DFT results

At the DD-PBE0 on HSE06 geometries level, the Va_La–F_O pair in hexagonal lanthanum oxide (space group P-3m1, No. 164) (charge -3, spin 1/2, on the O site with 4 La at a mean 2.39 Å, about Cs symmetry, nucleus: La with 7 O at 2.32 to 2.72 Å, 6.75 Å from the atom with the most spin) (remark: hardly checked against measurements for such a metal; the orbital term is left out, and may be large; the isotropic part lacks core polarization) shows an isotropic ¹³⁹La hyperfine coupling a of 17.0 MHz and an axial ¹³⁹La hyperfine coupling b (A∥ = a + 2b) of -0.33 MHz.